Computed values

| crystal | space group | case | theory | remark | result |
|---|---|---|---|---|---|
| AlCl3(ads) on freestanding ML-WSe2 | - | coverage 0.66 × 10¹⁴ cm⁻², molecular state | RPA+rSE@PBEsol//r2SCAN+rVV10 | not checked against measurements; counts from the monomer, though the vapour can be largely dimers | adsorption energy (negative if bound) -0.75 eV |
| amorphous indium gallium zinc oxide with an atomic ratio of In:Ga:Zn = 3:2:1 | - | O atom (bonded to 3 In and 1 Zn; 3.08 Å from the defect) at interstitial H (charge -1; as a hydroxyl; nearest metals Ga at 2.3 Å, Zn at 2.5 Å, Ga at 2.6 Å, In at 2.8 Å and In at 2.8 Å) | LAK on r2SCAN geometries | such values missed their lab check; a learned potential made the glass; metals trap two of the electrons, and in HSE06 such forms are almost never as stable as charge +1; includes a lasting rearrangement of the glass | ¹⁷O NMR quadrupolar coupling parameter C_Q 2.85 MHz |
| bare Mo(110) | - | reaction Mo(PhEt)2 → C16H19Mo* + H* (by C-H scission; Mo(PhEt)2 = bis(ethylbenzene)molybdenum) at a full inhibitor layer of butanethiol (bound by BuSH → C4H9S* + ½ H2; 5.9 per nm²), 1.54 nm² cell | r2SCAN+rVV10 | not checked against measurements; a structure isn't fully relaxed; from a constrained structure, not a true saddle; the inhibitors move aside, over an unknown barrier | apparent activation energy relative to the separated reactants 4.23 eV; increase in TS energy caused by the inhibitor, relative to the uninhibited surface, each at its best site 7.76 eV |
| perovskite SrTiO<sub>3</sub> with 4 Sr replaced by Ba in a supercell of 8 formula units | - | one quasi-random cell, (001) film at -3% biaxial strain, space group P42mc, pseudocubic axes a ≤ b, single domain at 0 K and fixed strain | PBEsol | the same calculation in r2SCAN+rVV10 missed its lab check; for one orientation of the dopants; the cell is polar, so this may be a frozen ferroelectric's response; omits the quantum motion that keeps real SrTiO3 non-polar | out-of-plane dielectric constant between fields of ±1 MV/cm 23.0; out-of-plane polarization change ΔP<sub>⊥</sub> under a field of 1 MV/cm applied in the stiffer sense 1.90 μC/cm2; stored energy density U (E = 1 MV/cm, out of plane, stiffer polarity) 0.94 J/cm³ |
| gaseous GeClI2 | - | name: chlorodiiodogermyl radical | B2GP-PLYP-D3(BJ)//ωB97X-D3(BJ) | not checked against measurements | vertical ionization potential 8.51 eV; IP_ad 7.78 eV; electron affinity (adiabatic) 3.73 eV |
| a-GaZnO (Ga:Zn = 5:1) | - | Ga atom (bonded to 4 O; to 5 O without the defect; 2.18 Å from the defect) at an O vacancy (charge 0; the missing O was bonded to 3 Ga; nearest metals Ga at 1.5 Å, Ga at 1.6 Å, Ga at 2.2 Å, Ga at 3.4 Å and Ga at 3.7 Å) | HSE06 on r2SCAN geometries | such values missed their lab check; a learned potential made the glass | ⁷¹Ga NMR quadrupolar coupling parameter C_Q 23.1 MHz |
| an isolated pair of neutral Na and S atoms | - | lowest electronic state found, head-on collision, by centre-of-mass energy | scalar-relativistic Hartree-Fock | not checked against measurements | turning-point distance for a collision energy of 1000 eV 0.3732 Å; turning-point distance for a collision energy of 3000 eV 0.2288 Å |
| amorphous InGaZnO<sub>4</sub> | - | O atom (bonded to 2 In and 2 Zn; 2.82 Å from the defect) at an O vacancy holding one H (charge +1; as H on metal; the missing O was bonded to 3 In and 1 Ga; nearest metals In at 2.1 Å, In at 2.2 Å, Ga at 2.3 Å, In at 2.3 Å and Ga at 3.3 Å) | r2SCAN | not checked against measurements; a learned potential made the glass; without the cell's charged background, about 0.2 eV higher per unit of positive charge; with the core hole its sign may differ | ΔE<sub>B</sub>(O 1s, initial state) with respect to the pristine-film O average -0.39 eV; initial-state O 1s core-level binding energy shift relative to the same atom in the defect-free structure 0.17 eV |
| β-Si<sub>3</sub>N<sub>4</sub> | P6<sub>3</sub>/m, No. 176 | Er<sub>Si</sub>, charge -1, no free-carrier scattering, averaged over directions | PBEsol (partly with r2SCAN force constants) + T-matrix and Boltzmann transport | the same calculation in r2SCAN missed its lab check on dopants that give free carriers; the defect's scattering is probably a little low; rough, as it's largely extrapolated to long waves; this method makes the pure crystal's conductivity far too high | phonon heat conductivity for 1 × 10²¹ defects per cubic centimeter at room temperature 11.8 W m-1 K-1 |
| polar orthorhombic (Pca21) Hf0.25Zr0.75O2 with Ce on 3.12% of the cation sites | - | stress-free, one quasi-random Zr24Hf7CeO64 cell, single domain, axis 1 the long one and 3 along the polarization as counted from fluorite | r2SCAN | not checked against measurements | elastic stiffness coefficient c11 (Voigt notation) 356 GPa; elastic stiffness coefficient c22 (Voigt notation) 390 GPa; elastic stiffness coefficient c33 (Voigt notation) 381 GPa; elastic stiffness coefficient c23 (Voigt notation) 128 GPa; elastic stiffness coefficient c13 (Voigt notation) 105 GPa; elastic stiffness coefficient c12 (Voigt notation) 138 GPa |
| magnesium-doped HfO<sub>2</sub> in the polar Pca2_1 phase, Mg on 3.12% of cation sites with compensating V_O on 1.56% of O sites | - | clamped to the polar phase's (001) plane at 0% biaxial strain, in its own lowest orientation, one quasi-random Hf31MgO63 cell | PBEsol | not checked against measurements | total energy difference with respect to the Pca2_1 ferroelectric film 0.0 meV per formula unit |
| defect complex V_O + 2 H near the heterointerface of an amorphous Al<sub>2</sub>O<sub>3</sub> film on amorphous SiO<sub>2</sub> | - | 2.1 Å into the amorphous Al2O3 from interface 1 | HSE06 | one site in one model; not checked against measurements | E<sub>b</sub> relative to 2 free H atoms (positive if bound), at fixed charge q = +1 4.04 eV; E<sub>b</sub> relative to 2 free H atoms (positive if bound), at fixed charge q = 0 5.67 eV; total energy gain from adding 2 free H atoms, with the Fermi level at the bottom of the conduction band of amorphous Al<sub>2</sub>O<sub>3</sub> 5.67 eV |